{"formula": "isolated slab with 6 metal-atom layers built from bulk P21/c ZrO₂ in the (001) orientation", "case": "2×1 cell, bare, doped with 2 N for O and 1 O vacancy per 54 Å² cell, dopants in the outermost cation layer", "xc": "LDA on r2SCAN+rVV10 geometries", "remark": "not checked against measurements", "dissolution energy of N from NH₃ with formation of H₂O [eV per N]": 2.444, "doping-induced shift of the dopant-side vacuum level relative to the far-side vacuum level [eV]": -0.66}